First-principles data

## low-density a-InGaZnO4 model with ρ = 4.75 g·cm⁻³, Ga atom (bonded to 4 O; 3.85 Å from the defect) at an O vacancy holding one H (charge +1; as H on metal; the missing O was bonded to 2 In and 1 Ga; nearest metals Ga at 1.8 Å, In at 2.3 Å, In at 2.4 Å, Ga at 3.3 Å and Zn at 3.4 Å)
DFT-r2SCAN results
remark: such values missed their lab check; a learned potential made the glass
nuclear quadrupole coupling constant C_Q of ⁷¹Ga: 24.2 MHz
quadrupolar asymmetry: 0.56